Simulation summary

Q: What does r²SCAN give for cubic TiNbMoAl (space group F-43m)?
A: The real part of the relative permittivity at 633 nm is 3.9 and the optical dielectric constant (imaginary part, 633 nm) is 23.

Q: What does r²SCAN give for Rh2CuBi (space group Fm-3m)?
A: The real part of the relative permittivity at 633 nm is -2.0 and the optical dielectric constant (imaginary part, 633 nm) is 15.

Task: estimate the r²SCAN result for rhombohedral SrRh2Zn (space group R-3m).
Answer: real part of the relative permittivity at 633 nm 1.6 and optical dielectric constant (imaginary part, 633 nm) 11

Task: estimate the r²SCAN result for orthorhombic ZrSiAs (space group Pnma).
Answer: real part of the relative permittivity at 633 nm 15 and optical dielectric constant (imaginary part, 633 nm) 15

Task: estimate the r²SCAN+rVV10 result for monoclinic NbWTe4 (space group Cm).
Answer: real part of the relative permittivity at 633 nm 8.9 and optical dielectric constant (imaginary part, 633 nm) 9.5

Task: estimate the r²SCAN result for Zr2V3Mn (space group R-3m).
Answer: real part of the relative permittivity at 633 nm -7.7 and optical dielectric constant (imaginary part, 633 nm) 30

Q: What does r²SCAN give for monoclinic YRuGa4 (space group P21/m)?
A: The real part of the relative permittivity at 633 nm is -0.10 and the optical dielectric constant (imaginary part, 633 nm) is 23.

Q: What does r²SCAN give for hexagonal Y3Mg3PtCuZn (space group P-6)?
A: The real part of the relative permittivity at 633 nm is -8.4 and the optical dielectric constant (imaginary part, 633 nm) is 17.

Q: What does r²SCAN give for hexagonal YScAl6 (space group P-6m2)?
A: The real part of the relative permittivity at 633 nm is 2.1 and the optical dielectric constant (imaginary part, 633 nm) is 30.

Q: What does r²SCAN give for orthorhombic CoS2 (space group Pnnm)?
A: The real part of the relative permittivity at 633 nm is 11 and the optical dielectric constant (imaginary part, 633 nm) is 6.9.

Task: estimate the r²SCAN result for Pd6Ag5Te (space group Immm).
Answer: real part of the relative permittivity at 633 nm -7.7 and optical dielectric constant (imaginary part, 633 nm) 16

Task: estimate the r²SCAN result for monoclinic Mg4Pt2Ag3 (space group C2/m).
Answer: real part of the relative permittivity at 633 nm -14 and optical dielectric constant (imaginary part, 633 nm) 6.5

Q: What does r²SCAN give for orthorhombic MoNiPt2 (space group Pmmm)?
A: The real part of the relative permittivity at 633 nm is -2.2 and the optical dielectric constant (imaginary part, 633 nm) is 44.

Task: estimate the r²SCAN result for monoclinic Sr3Ag2Au4 (space group C2/m).
Answer: real part of the relative permittivity at 633 nm -3.0 and optical dielectric constant (imaginary part, 633 nm) 13

Task: estimate the r²SCAN result for monoclinic CuAgAl (space group P21/m).
Answer: real part of the relative permittivity at 633 nm -6.3 and optical dielectric constant (imaginary part, 633 nm) 11

Task: estimate the r²SCAN result for tetragonal Sc4FeAg3 (space group P4/mmm).
Answer: real part of the relative permittivity at 633 nm -2.6 and optical dielectric constant (imaginary part, 633 nm) 8.9

Task: estimate the r²SCAN result for orthorhombic LaPt2Ga5 (space group Immm).
Answer: real part of the relative permittivity at 633 nm -1.9 and optical dielectric constant (imaginary part, 633 nm) 24

Q: What does r²SCAN give for tetragonal YScIr2 (space group P4/mmm)?
A: The real part of the relative permittivity at 633 nm is -9.6 and the optical dielectric constant (imaginary part, 633 nm) is 12.

Task: estimate the r²SCAN+rVV10 result for rock salt LaP.
Answer: real part of the relative permittivity at 633 nm 8.3 and optical dielectric constant (imaginary part, 633 nm) 8.2

Q: What does r²SCAN give for tetragonal HoNiSb2 (space group P4/nmm)?
A: The real part of the relative permittivity at 633 nm is -2.4 and the optical dielectric constant (imaginary part, 633 nm) is 8.7.

Task: estimate the r²SCAN result for orthorhombic Sr2Mg3Zn4 (space group Cmce).
Answer: real part of the relative permittivity at 633 nm -16 and optical dielectric constant (imaginary part, 633 nm) 12

Task: estimate the r²SCAN result for orthorhombic Cu3Sb2 (space group Ibam).
Answer: real part of the relative permittivity at 633 nm -10 and optical dielectric constant (imaginary part, 633 nm) 15

Q: What does r²SCAN give for monoclinic Mg2Pd2Al3 (space group C2/m)?
A: The real part of the relative permittivity at 633 nm is -3.8 and the optical dielectric constant (imaginary part, 633 nm) is 20.

Task: estimate the r²SCAN result for La4IrSn2 (space group C2/m).
Answer: real part of the relative permittivity at 633 nm 3.2 and optical dielectric constant (imaginary part, 633 nm) 18

Q: What does r²SCAN give for tetragonal SrRuRhSb2 (space group I-4m2)?
A: The real part of the relative permittivity at 633 nm is 0.59 and the optical dielectric constant (imaginary part, 633 nm) is 17.

Task: estimate the r²SCAN result for monoclinic BaGaAl (space group C2).
Answer: real part of the relative permittivity at 633 nm 7.3 and optical dielectric constant (imaginary part, 633 nm) 17

Task: estimate the r²SCAN result for Sr2NiBiN (space group P4/mmm).
Answer: real part of the relative permittivity at 633 nm 4.8 and optical dielectric constant (imaginary part, 633 nm) 4.3

Q: What does r²SCAN give for Ti3Mo2Pd (space group P4/mmm)?
A: The real part of the relative permittivity at 633 nm is -4.7 and the optical dielectric constant (imaginary part, 633 nm) is 23.

Q: What does r²SCAN give for hexagonal RhZn2Al6 (space group P-62m)?
A: The real part of the relative permittivity at 633 nm is -5.0 and the optical dielectric constant (imaginary part, 633 nm) is 40.

Q: What does r²SCAN give for orthorhombic Y7Rh2Se2 (space group Imm2)?
A: The real part of the relative permittivity at 633 nm is -0.50 and the optical dielectric constant (imaginary part, 633 nm) is 12.

Task: estimate the r²SCAN result for KLi4Pd3F12 (space group Im-3).
Answer: real part of the relative permittivity at 633 nm 3.1 and optical dielectric constant (imaginary part, 633 nm) 0.35

Task: estimate the r²SCAN result for monoclinic Sc6C2O2N (space group C2/m).
Answer: real part of the relative permittivity at 633 nm 5.7 and optical dielectric constant (imaginary part, 633 nm) 6.6